tetragonal WSi2 (space group I4/mmm), neutral B interstitial, 27-atom cell | DFT (LDA) | DOS within ~0.4 eV of EF: 0.224 states/eV per atom
Si2CGe (space group Pmn2_1, no. 31) | DFT-PBEsol | DOS within ~0.4 eV of EF: 0.063 states/eV per atom
SnZr4Hf3 (space group Pmm2, no. 25) | DFT-PBE | DOS within ~0.4 eV of EF: 1.042 states/eV per atom
rutile-type iridium oxide, neutral H_i defect, supercell of 24 atoms | DFT-PBE | DOS within ~0.4 eV of EF: 0.438 states/eV per atom
Ta3TiC4 (space group Pmmm, no. 47), Sc_Ta defect (site 2 of 2), 1-in-12 replacement | DFT-PBE | DOS within ~0.4 eV of EF: 0.296 states/eV per atom
tetragonal molybdenum monoboride | DFT-PBEsol | DOS within ~0.4 eV of EF: 0.351 states/eV per atom
TiNbB2 (space group Amm2) | AM05 | DOS within ~0.4 eV of EF: 0.421 states/eV per atom
Si5C3Ge2 (space group Imm2), Ga substituting for Si (site 3 of 3), 20% Ga | MS2 (remark: doubtful) | DOS within ~0.4 eV of EF: 0.071 states/eV per atom
NiSbS (space group P213), Pb substituting for Sb, 25% Pb | rSCAN | DOS within ~0.4 eV of EF: 0.454 states/eV per atom
Cu3LaBa2O6 (space group P4/mmm, no. 123), Sr_Ba defect, 1-in-4 replacement | DFT-PBEsol (remark: doubtful) | DOS within ~0.4 eV of EF: 0.250 states/eV per atom
SnGe6Si (space group P3m1, no. 156), Ga_Sn defect, 1-in-4 replacement | DFT-PBE (remark: doubtful) | DOS within ~0.4 eV of EF: 0.085 states/eV per atom
PdPb2 (space group I4/mcm), Zn substituting for Pd, 1 in 8 | DFT-PBE | DOS within ~0.4 eV of EF: 0.464 states/eV per atom
Sn3SiGe4 (space group P-43m, no. 215), P_Ge defect, x_P = 25% | DFT-PBEsol (remark: doubtful) | DOS within ~0.4 eV of EF: 0.293 states/eV per atom
Hf2Se3Te (space group P-3m1, no. 164), N_Se defect (site 1 of 3), x_N = 5.56% | PBE+D3(BJ) | DOS within ~0.4 eV of EF: 0.218 states/eV per atom
PbLi3 (space group Fm-3m, no. 225), neutral V_Li defect (next to 8 Li), supercell of 32 atoms | PBE+D3(BJ) | DOS within ~0.4 eV of EF: 0.346 states/eV per atom
Ti7HfSi8 (space group Pm, no. 6), neutral V_Si defect (site 1 of 8), supercell of 32 atoms | DFT-PBE | DOS within ~0.4 eV of EF: 0.540 states/eV per atom
NbWS2Se2 (space group P-6m2), Bi substituting for Nb, 1 in 4 | DFT (LDA) | DOS within ~0.4 eV of EF: 0.368 states/eV per atom
GaInSe3 (space group R32, no. 155) | DFT-PBEsol (remark: doubtful: the average over energy may be far from the value at the Fermi level itself, and can even change the other way) | DOS within ~0.4 eV of EF: 0.260 states/eV per atom
Si5C4Ge (space group Imm2, no. 44), B_C defect (site 1 of 2), x_B = 25% | TPSS | DOS within ~0.4 eV of EF: 0.083 states/eV per atom
VTiSi4 (space group P2/c, no. 13) | DFT-PBE | DOS within ~0.4 eV of EF: 0.388 states/eV per atom
Mg (magnesium) (space group Fm-3m, no. 225), neutral Mg_i defect, supercell of 27 atoms | r2SCAN+D3(BJ) | DOS within ~0.4 eV of EF: 0.388 states/eV per atom
AlCuCo (space group F-43m, no. 216), Cd_Al defect, 1-in-8 replacement | DFT-PBE (remark: doubtful) | DOS within ~0.4 eV of EF: 1.123 states/eV per atom | DOS spin polarization near EF: -50.72 % | net spin magnetic moment per cell: 6.318 μB
GeSi7 (space group R3, no. 146) | GFN1-xTB (tight binding) | DOS within ~0.4 eV of EF: 0.218 states/eV per atom
MoTaS3Te (space group P3m1, no. 156), neutral Ta_i defect, supercell of 24 atoms | PBE+D3(BJ) (remark: doubtful) | DOS within ~0.4 eV of EF: 0.273 states/eV per atom
Li2Fe3VO8 (space group P63mc), neutral Fe vacancy, 28-atom cell | DFT-PBEsol | DOS within ~0.4 eV of EF: 0.447 states/eV per atom | DOS spin polarization near EF: -81.91 % | net spin magnetic moment per cell: 8 μB | largest local spin magnetic moment μ_spin: 1.460 μB
GaSiGe2 (space group P1), neutral Ga vacancy (next to 3 Ga, 4 Ge and 3 Si), 32-atom cell | optB86b-vdW | DOS within ~0.4 eV of EF: 0.377 states/eV per atom
TiTaAl6 (space group P4/mmm) | DFT-r2SCAN | DOS within ~0.4 eV of EF: 0.291 states/eV per atom
B20 rhodium germanide | DFT-PBEsol (remark: doubtful) | DOS within ~0.4 eV of EF: 0.327 states/eV per atom
AgSnSe2 (silver tin diselenide) (space group R-3m, no. 166) | PW91 | DOS within ~0.4 eV of EF: 0.262 states/eV per atom
NbWSe4 (space group P-6m2), Mo substituting for W, 1 in 4 | GFN1-xTB (tight binding) (remark: doubtful: it relaxed to a cell whose proportions differ from the given one's by over 8%) | DOS within ~0.4 eV of EF: 0.535 states/eV per atom
orthorhombic PdSe2 (space group Pbca) | DFT-PBEsol | DOS within ~0.4 eV of EF: 0.556 states/eV per atom
WNb (space group Cmmm, no. 65), neutral V_Nb defect, supercell of 32 atoms | DFT-PBE | DOS within ~0.4 eV of EF: 0.733 states/eV per atom